{"compound": "RbLiMnI₄", "space_group": "I4̄", "method": "HSE06", "theoretical least direct gap [eV]": 4.08, "theoretical band gap with spin-orbit coupling [eV]": 3.92}
{"compound": "K2Mg2Nb4O13", "space_group": "C2/m", "method": "HSE06", "theoretical least direct gap [eV]": 4.71, "theoretical band gap with spin-orbit coupling [eV]": 4.48}
{"compound": "BaSr₂MgSe₄", "space_group": "Cmcm", "method": "HSE06", "theoretical least direct gap [eV]": 3.02, "theoretical band gap with spin-orbit coupling [eV]": 2.73}
{"compound": "Rb₂Cu₂ZrTe₄", "space_group": "C222", "method": "HSE06", "theoretical least direct gap [eV]": 2.08, "theoretical band gap with spin-orbit coupling [eV]": 1.81, "theoretical least direct gap with spin-orbit coupling [eV]": 2.05}